According to optB88-vdW//r²SCAN+rVV10, the reaction HfCl4 → HfCl3* + Cl* on clean a-HfO2 surface (surface cell area 1.19 nm²) (remark: r2SCAN+rVV10 missed its lab check on barriers; an unconfirmed saddle; one patch of a glass that a learned potential made; other bonds change too) has an apparent activation energy relative to the separated reactants of -3.40 eV.